{"compound": "(010)-oriented Ga4Sr3 surface", "space_group": "Immm, #71", "system": "4.7 Å film", "method": "DFT (r2SCAN)", "specific surface energy [J/m^2]": 0.72}
{"compound": "(100)-oriented GdKTe4 surface", "space_group": "P4/nbm, #125", "system": "6.7 Å film", "method": "PET-OMat-S+D3(BJ) (machine-learned potential)", "specific surface energy [J/m^2]": 0.55}
{"compound": "(10-10)-oriented TaAs surface", "space_group": "P63/mmc, #194", "system": "11.6 Å film", "method": "hybrid DFT (HSE06)", "remark": "doubtful: it includes the strain energy of another functional's geometry", "specific surface energy [J/m^2]": 1.72}
{"compound": "Ta5Rh4Pd", "space_group": "P4/mmm", "system": "(101) surface, 5.6 Å film", "method": "r2SCAN+SOC", "remark": "doubtful: it includes the strain energy of another functional's geometry", "specific surface energy [J/m^2]": 2.73}
{"compound": "(10-10)-oriented In3NiLa3Ge2 surface", "space_group": "P-62m, #189", "system": "6.5 Å film", "method": "DFT (r2SCAN)", "specific surface energy [J/m^2]": 0.88}
{"compound": "(100)-oriented CuMgBa surface", "space_group": "P4/nmm, #129", "system": "10.8 Å film", "method": "DFT (PBEsol)", "specific surface energy [J/m^2]": 0.67}
{"compound": "(010)-oriented AlHg2KS4 surface", "space_group": "I222, #23", "system": "11.2 Å film", "method": "r2SCAN+D3(BJ)-ATM", "specific surface energy [J/m^2]": 0.28}
{"compound": "HfNiGe2", "space_group": "Pmn21", "system": "(100) surface, 7.8 Å film", "method": "DFT (r2SCAN)", "specific surface energy [J/m^2]": 1.35}
{"compound": "(100)-oriented Ag2MgGeS4 surface", "space_group": "I-4, #82", "system": "8.5 Å film", "method": "DFT (r2SCAN)", "specific surface energy [J/m^2]": 0.65}
{"compound": "(0001)-oriented AlCo2Ge2 surface", "space_group": "P-3m1, #164", "system": "14.1 Å film", "method": "DFT (r2SCAN)", "specific surface energy [J/m^2]": 1.11}
{"compound": "Pd2Au8Ag", "space_group": "C2/m", "system": "(001) surface, 12.3 Å film", "method": "SG4", "remark": "doubtful: it includes the strain energy of another functional's geometry", "specific surface energy [J/m^2]": 1.52}
{"compound": "(11-20)-oriented CaRbCl3 surface", "space_group": "R3c, #161", "system": "11.3 Å film", "method": "PET-OMat-S+D3(BJ) (machine-learned potential)", "specific surface energy [J/m^2]": 0.36}
{"compound": "(010)-oriented Ni2Pt surface", "space_group": "Cmcm, #63", "system": "11.0 Å film", "method": "r2SCAN+rVV10", "remark": "doubtful: it includes the strain energy of another functional's geometry", "specific surface energy [J/m^2]": 2.47}
{"compound": "HfNbSn", "space_group": "I4/mmm", "system": "(001) surface, 22.7 Å film", "method": "DFT (PBEsol)", "specific surface energy [J/m^2]": 1.29}
{"compound": "(110)-oriented Ni2PdPtFe2 surface", "space_group": "P4/mmm, #123", "system": "3.7 Å film", "method": "DFT (r2SCAN)", "specific surface energy [J/m^2]": 2.07}
{"compound": "UAuSn", "space_group": "P63/mmc", "system": "(11-20) surface, 5.0 Å film", "method": "DFT (r2SCAN)", "specific surface energy [J/m^2]": 0.90}